Simulation summary

1. HfTiSi4 (space group Amm2), (010) surface, 7.2 Å film: DFT (PBEsol) mean distance to the nearest neighbour 2.491 Å, distance between the film's outermost nuclei 5.974 Å, shortest distance between two atoms 2.377 Å
2. HfTiSe4 (space group C2/m, No. 12), two-dimensional (2D) nanosheet, 1 layer: PBE+D3(BJ) mean distance to the nearest neighbour 2.589 Å, height between the outermost atoms 3.192 Å, lattice constant a 3.614 Å, lattice constant b 6.257 Å